H$_2$O(ad) → OH(ad) + H(ad) on Cp/Ru(10$\bar{1}$5) (Cp precoverage 1.8 × 10¹⁴ cm⁻²), 1.69 nm² cell / rev-vdW-DF2 (remark: this method missed its lab check on clean surfaces' barriers; any barrier to entering the layer is left out) / E$_{TS}$ relative to the gas-phase reactant: -0.06 eV